Simulation summary

With r2SCAN+rVV10, we obtain for wurtzite AlN with Mg on 25% of the cation sites and Hf on 25% of the cation sites, with the dopants filling adjacent basal planes in turn (stress-free, Al24Mg12Hf12N48 cell, single domain) a clamped-ion piezoelectric constant e33 of -0.58 C/m², an e33 − e33^(0), with e33^(0) the clamped-ion term of 2.08 C/m² and a clamped-ion C33 of 371 GPa.
Calculations on the reaction In(CH3)3(g) + NH2* → NH(In(CH3)2)* + CH4(g) (exchange with a surface group; the two bonds swap partners) at a surface Al atom on otherwise H-covered AlN(0001) (H on three top atoms in four, a neighbouring Al bears H, 1.00 nm² cell) with RPBE//r2SCAN+rVV10 (remark: not checked against measurements; a lower path may exist; other bonds change too; the surface rearranged as it relaxed) yield a reaction barrier referenced to the starting point of the path of 1.99 eV, a transition state energy with respect to the isolated reactants of 1.22 eV and a backward barrier from the adsorbed products of 2.41 eV.
With PBEsol on r2SCAN geometries, we obtain for amorphous WSi₂ with one W atom replaced by In (site average) (remark: not checked against measurements; a learned potential made the glass; some hops differ from the host atom's; only 2 sites gave a value; sites were chosen for an easy hop of the host's atom) an impurity–vacancy binding energy with a neighboring V_W (positive values mean attraction) of 0.42 eV.
Calculations on a polar o-phase (Pca21) ZrO₂ (001) film with 6 layers of metal ions and vacuum on both sides (c as the polar axis, (1×2) cell, adsorbates: 2 OH⁻ (positive face) and 2 H⁺ (negative face), defects per 53 Å² cell: 2 Sc_Zr and 1 V_O, dopant site: outermost cation layer at the positive polar face) with r2SCAN on r2SCAN+rVV10 geometries (remark: not checked against measurements; includes a lasting rearrangement of the host) yield an E_sol, Sc from bixbyite Sc₂O₃, monoclinic ZrO₂ given off of 0.025 eV per Sc.
Calculations on the vacancy-Na pair (v(Cd)–Na(Cd)) in CdTe (charge -1, atom: Te with 1 Te at 2.79 Å, 2 Cd at 2.91 Å and 1 Na at 3.08 Å, 2.4 Å from the defect) with r2SCAN ΔSCF (remark: such values missed their lab check, which had only other elements; less sure, as charge may have moved towards the hole) yield a ΔEB(Te 3d) relative to the perfect crystal of 0.32 eV and a final-state contribution to the Te 3d core-level shift relative to the perfect crystal of 0.00 eV.
Calculations on the reaction TiI4* → TiI3* + I* on Al-terminated γ-TiAl(110) precovered with 17.5 Al per nm² (1.37 nm² surface supercell) with optB88-vdW//rev-vdW-DF2 (remark: the same calculation in rev-vdW-DF2 missed its lab check on clean surfaces' barriers; an adsorbed state may be short-lived; it may split as it lands; DFT didn't follow the whole path) yield a forward activation barrier from the adsorbed reactant of 0.02 eV.
Calculations on the reaction N-H* + SiHMe3 → N-SiMe3* + H2 (first ligand exchange) on β-Si₃N₄(0001) surface with 6.0 NH₂/nm² and 6.0 NH/nm² (1.50 nm² surface cell) with HSE06-D3(BJ)//r2SCAN+rVV10 (remark: r2SCAN+rVV10 missed its lab check on barriers) yield an E(TS) − E(adsorbed reactants) of 1.77 eV, an ETS relative to the separated reactants of 1.35 eV, a backward activation energy from the adsorbed product complex of 2.19 eV and an overall activation energy (maximum energy increase from any state to any later state, including desorption) of 1.77 eV.
With PBE0-D4//rev-vdW-DF2, we obtain for the sublimation 1/2 Al2(C11H23NO3)2(Me)2(s) → AlC12H26NO3(g) (C11H23NO3 has SMILES COCCN(CC(C)(C)[O-])CC(C)(C)[O-]) (molecular crystal in the P1̄ structure, primitive cell of 1 formula unit) (remark: the same calculation in rev-vdW-DF2 missed its lab check on differences between like compounds) a magnitude of the static lattice energy (vibrations neglected) of 174.1 kJ/mol and an enthalpy change on sublimation at 298 K of 167.2 kJ/mol.
With HSE06 on r2SCAN+rVV10 geometries, we obtain for a bilayer of SnSSe (S-Sn-Se from the bottom) in AbC BcA stacking (anion positions in capital letters, lowest atomic plane first) (remark: not checked against measurements) a top of the valence band at 0.04 of the distance from Γ to M referred to the vacuum level above of -6.304 eV, a VBM weight on layer 1 from the bottom of 100 %, a VBM weight on layer 2 from the bottom of 0.00 %, an E_CBM(M) − E_vac (top side) of -4.978 eV, a fraction of the CBM state localized on layer 1 from the bottom of 19 % and a fraction of the CBM state localized on layer 2 from the bottom of 81 %.
Calculations on a free-standing wurtzite (P6_3mc) GaN(101̄0) slab with 6 cation layers (2×1 cell with bare faces: 1 Y substituted for Ga, 33 Å² cell, dopant layer = outermost cation layer) with one-shot HSE06 on r2SCAN+rVV10 orbitals and geometries (remark: the same calculation in r2SCAN+rVV10 missed its lab check) yield a dopant segregation energy E_seg referenced to the film's middle layers (negative when segregation is favoured) of -1.125 eV per Y.
Calculations on Mg on Hf's site next to S on O's site in monoclinic HfO2 (space group P21/c) (charge -1, spin 1/2, on the O site with 3 Hf at a mean 2.08 Å, about C1 symmetry, nucleus: Hf with 7 O at 2.05 to 2.27 Å and 1 S at 2.88 Å, 2.88 Å from the atom with the most spin) with HSE (remark: this charge is never the stable one; the isotropic part lacks core polarization) yield a hafnium-177 hyperfine interaction tensor eigenvalue closest to zero of -11.5 MHz, a ¹⁷⁷Hf A-tensor eigenvalue of intermediate magnitude of -12.4 MHz and a hafnium-177 hyperfine interaction tensor eigenvalue farthest from zero of -12.5 MHz.
With PBEsol on HSE06 geometries, we obtain for the vacancy-C pair (v(B)–C(B)) in zinc-blende BN (charge +1, spin 3/2, about Cs symmetry, nucleus: N with 1 C at 1.45 Å and 2 B at 1.56 Å, 2.82 Å from the atom with the most spin) an a_iso(¹⁴N) of 13.4 MHz, a nitrogen-14 anisotropic hyperfine parameter (A∥ − a)/2 of 6.60 MHz, a ¹⁴N nuclear quadrupole coupling constant of 2.31 MHz and a site spin magnetisation (Voronoi-cell integration) of 0.374 electrons.
With r2SCAN + T-matrix and Boltzmann transport, we obtain for Se on the O site (Se(O)) in tetragonal rutile SnO₂ (charge state 0, optimized geometry with off-center Se, 1E20 defects/cc) (remark: this method missed its lab check) a mean rate of pure mass-difference scattering of phonons by defects at 1.5 THz of 0.26 ns⁻¹, a mean rate of pure mass-difference scattering of phonons by defects at 2 THz of 0.99 ns⁻¹, a mean rate of pure mass-difference scattering of phonons by defects at 3 THz of 24 ns⁻¹, a mean rate of pure mass-difference scattering of phonons by defects at 4 THz of 15 ns⁻¹, a mean rate of pure mass-difference scattering of phonons by defects at 6 THz of 24 ns⁻¹ and a mean rate of pure mass-difference scattering of phonons by defects at 8 THz of 27 ns⁻¹.
With PBEsol (partly with r2SCAN force constants) + T-matrix and Boltzmann transport, we obtain for Bi on the Mg site (Bi(Mg)) in MgO (q = +3, defect density 1×10²⁰ cm⁻³, without phonon-carrier scattering) (remark: the same calculation in r2SCAN missed its lab check on dopants that give free carriers; the defect's scattering is probably a little low) an average phonon-defect scattering rate at 2 THz due to force-constant changes only of 0.31 ns⁻¹, an average phonon-defect scattering rate at 3 THz due to force-constant changes only of 1.5 ns⁻¹, an average phonon-defect scattering rate at 4 THz due to force-constant changes only of 3.9 ns⁻¹, an average phonon-defect scattering rate at 6 THz due to force-constant changes only of 24 ns⁻¹, an average phonon-defect scattering rate at 8 THz due to force-constant changes only of 150 ns⁻¹ and an average phonon-defect scattering rate at 12 THz due to force-constant changes only of 250 ns⁻¹.
With r2SCAN+rVV10, we obtain for a C atom (bonded to 3 H and Si; one of 2 alike) of intact adsorbed SiMe2(NMe2)2 on bare Ta(110) (coverage 0.81 per nm²) (remark: at best metastable, as a reacted form is lower) a shortest C–H bond length of 1.09 Å, a distance from C to its farthest bonded H neighbor of 1.10 Å, a bond length d(C-Si) of 1.86 Å and a Δz above the uppermost heavy atom of the adsorbate-free surface of 3.5 Å.
With r2SCAN + T-matrix and Boltzmann transport, we obtain for Au on the In site (Au(In)) in bixbyite In₂O₃ (S₆ site of the In sublattice, no net charge, 1x10^20 defects per cm^3) (remark: this method missed its lab check) a lattice thermal conductivity suppression (1 − κL/κL,0) at 300 K of 12 % and an additional thermal resistivity at 300 K of 11 m K/kW.
With r²SCAN, we obtain for an H on metal at an O vacancy holding one H (charge -1; with two electrons trapped on metals) in amorphous In-Ga oxide (In:Ga = 1:1) (remark: such values missed their lab check, which had only other elements; a learned potential made the glass; some sites may ionize in a larger cell; some sites aren't minima in HSE06; some sites include a lasting rearrangement of the glass; most sites are probably less stable than at charge +1) a mean magnitude of the ²H quadrupolar coupling constant C_Q over 33 sites of 0.066 MHz, a ²H C_Q magnitude (min. of 33 sites) of 0.042 MHz, a max abs(C_Q) for ²H over 33 sites of 0.093 MHz, a spread (1 s.d.) in the absolute value of the nuclear quadrupole coupling constant C_Q of ²H among 33 sites of 0.016 MHz, a mean ²H abs(C_Q), 3 sites bonded to 1 Ga of 0.078 MHz and a mean ²H abs(C_Q), 6 sites bonded to 1 In of 0.051 MHz.
Calculations on polar Pca2₁ HfO₂ containing Mg on 6.25% of cation sites together with compensating O-site vacancies on 3.12% of O sites (uniform switching with polar-spacer interchange, (111) film, ε_biax = 0%, one quasirandom Hf₃₀Mg₂O₆₂ cell) with r²SCAN (remark: not checked against measurements) yield an energy of the switched state relative to the initial state, with the dopant sites unchanged of 36.4 meV per formula unit and a Ps = ΔP/2 along the c axis of 44.9 μC cm⁻².
Calculations on V_N near the SiO₂/GaN(11̄00) interface (in GaN, 1.7 Å from interface 1, bonded to 4 Ga atoms) with HSE (remark: one site in one model; one charge is only metastable; includes a wider rearrangement of the stack; this method missed its lab check) yield an E(-1/-2) − EV, with EV of GaN of 4.27 eV, a thermodynamic transition level (-1/-2), energy below the conduction band edge of GaN of -1.05 eV, a Fermi level above the amorphous SiO₂ VBM at which charge states -1 and -2 have equal formation energy of 5.16 eV and a trap depth below the conduction band of amorphous SiO₂, -1/-2 transition of 2.31 eV.
With BEEF-vdW on rev-vdW-DF2 geometries, we obtain for an ordered monolayer of the sulfonic acid C12H26O3S (R-SO3H → RSO3* + ½ H2, R = dodecyl) on bare Ag(111) (3.47 molecules per nm², 1 per cell) (remark: this kind of calculation missed its lab check; such changes were mostly too negative) a change in work function after coating (Δφ) of 0.94 eV.
Calculations on a neutral B atom on In's site in clean InN(0001)-2×2 with In adatoms (1.30 nm² cell) with HSE06-D3(BJ)//r2SCAN+rVV10 (remark: r2SCAN+rVV10 missed its lab check; includes a rearrangement of the surface) yield a segregation energy E(adatom) − E(L5) of 0.26 eV and a segregation energy to an adatom-bearing site of the outermost atomic layer from the fifth (negative values favor segregation) of -1.62 eV.
Calculations on one He atom interacting with a free-standing 1H-MoTe₂ monolayer containing one V_Te on its top face with RPBE-D3(0) on r2SCAN+rVV10 geometries (remark: r2SCAN+rVV10 missed its lab check on the few such cases measured) yield a physisorption adsorption energy at the upper-surface minimum, negative if favorable of -0.037 eV.
With LAK on r2SCAN geometries, we obtain for a Zn atom (bonded to 4 O; 3.34 Å from the defect) at an O vacancy (charge 0; the missing O was bonded to 2 Ga and 1 Zn; nearest metals Ga at 1.4 Å, Zn at 1.7 Å, Ga at 1.8 Å, Zn at 3.3 Å and Ga at 3.5 Å) in gallium zinc oxide (amorphous, 2 Ga per 1 Zn) (remark: such values missed their lab check; a learned potential made the glass) a ⁶⁷Zn C_Q of 24.6 MHz.
With DD-r2SCAN, we obtain for Ir on the Zn site (Ir(Zn)) in ZnO (net magnetization 1 μB (q = +2), 2 μB (q = +1)) (remark: from an extrapolated curve; such barriers missed their lab check, and real ones can be far lower) a classical electron-capture energy barrier from the crossing of the configuration-coordinate curves, initial charge +2 of 0.05 eV and a classical hole capture barrier at charge +1 from the configuration coordinate diagram of 0.15 eV.
Calculations on adsorbed MoCl₅ on rutile TiO₂(110) after chlorination to 2.6 terminal plus 2.6 bridging Cl per nm² (molecular adsorption, coverage 0.87 nm⁻²) with RPBE-D3//r2SCAN+rVV10 (remark: not checked against measurements; depends on the slab's thickness) yield an electronic adsorption energy ΔE_ads, exothermic negative of -0.77 eV.
With HSE, we obtain for Ga on As's site next to S on As's site in zinc-blende GaAs (space group F-43m) (charge 0, spin 1/2, about C1 symmetry, nucleus: As with 4 Ga at 2.45 to 2.49 Å, 3.94 Å from the atom with the most spin) (remark: sensitive to the k-mesh) a site spin magnetisation (Voronoi-cell integration) of 0.065 electrons, a spin-up minus spin-down s occupation in the atom's PAW sphere of 0.003 electrons, a net p-electron spin within the atom's projector augmented-wave sphere of 0.033 electrons and a Nd↑ − Nd↓ in the atom's PAW sphere of 0.001 electrons.
Calculations on the Ti-Li pair (Ti(Ga)–Li(Ga)) in β-Ga₂O₃ (space group C2/m, No. 12) (charge +1, spin 1, on the Ga site with 4 O at a mean 1.84 Å and the Ga site with 6 O at a mean 2.00 Å, about C1 symmetry, nucleus: O with 2 Ga at 1.89 to 2.01 Å and 1 Li at 1.95 Å, 3.06 Å from the atom with the most spin) with HSE yield a principal component of A(¹⁷O) with the smallest absolute value of 29.5 MHz, an intermediate-magnitude principal value of the ¹⁷O hyperfine tensor of 30.6 MHz, a ¹⁷O HFC principal value Aii (greatest in magnitude) of -154 MHz and an A_iso^core(¹⁷O) of 52.5 MHz.
Calculations on the recoil ejection of F from the surface of fluorinated α-Al2O3(0001), with 15.3 bridging F per nm² (kick 50° from the outward normal at a random open azimuth to the F atom, which has 2 F-Al bonds to the surface and is outermost, 1.37 nm² cell at 0 K, one trajectory after a recoil of 13.18 eV) with r2SCAN molecular dynamics yield a perpendicular kinetic energy E⊥ of F at 7.28 fs of 4.45 eV, a perpendicular kinetic energy E⊥ of F at 15.13 fs of 3.93 eV, a perpendicular kinetic energy E⊥ of F at 23.52 fs of 3.62 eV, a perpendicular kinetic energy E⊥ of F at 31.73 fs of 2.82 eV, a perpendicular kinetic energy E⊥ of F at 42.78 fs of 2.00 eV and a perpendicular kinetic energy E⊥ of F at 53.5 fs of 1.57 eV.
With dielectric-dependent r2SCAN hybrid on r2SCAN geometries, we obtain for interstitial Li at the In core of the perfect 60° dislocation in InP (space group F4̄3m, No. 216) (Burgers vector 1/2⟨110⟩, line along ⟨110⟩, glide plane (111), core structure: glide set, with a 5/7 ring and a single period, one defect per 16.7 Å of line) (remark: the same calculation in r2SCAN missed its lab check in Si; only the best place tried, as it's hardly bound or is repelled; includes the potential of a charged line, which depends on the cell) a segregation energy to the dislocation for charge state +1, sign chosen so that positive means attraction of -0.01 eV.
With HISS, we obtain for an O vacancy near the interface of amorphous Al2O3 on amorphous SiO2 (6.1 Å into the amorphous SiO2 from interface 1, total charge 0, reaction: among the atoms of Si-Si + HF, a step that breaks F-H and forms Si-H and Si-F) (remark: one path at one site in one model; a more direct path may be much lower; may include a change elsewhere in the stack; not checked against measurements) an ETS relative to neutral site + HF(g) of -0.05 eV.
Calculations on dissolved Co in HfC (space group Fm-3m) (rich limits set by the pure elements or spontaneous vacancies, ignoring other compounds) with PBEsol on r2SCAN geometries (remark: not checked against measurements) yield an equilibrium interstitial diffusion activation energy Q in the Hf-rich limit, measured from its lowest-energy site of 2.94 eV and an equilibrium interstitial diffusion activation energy Q in the C-rich limit, measured from its lowest-energy site of 3.01 eV.
With PBEsol ΔSCF on r2SCAN geometries, we obtain for the Te-Be pair (Te(As)–Be(Ga)) in CuAu-I ordered In₀.₅Ga₀.₅As (In and Ga in alternate (001) planes (the real alloy is mostly random), charge 0, atom: Be with 3 As at 2.27 to 2.29 Å and 1 Te at 2.56 Å, part of the defect) (remark: such values missed their lab check, which had only other elements; one k-point can split like atoms by about 0.3 eV) a Be 1s binding energy minus that of beryllium substituting for gallium in charge state -1 of 0.40 eV.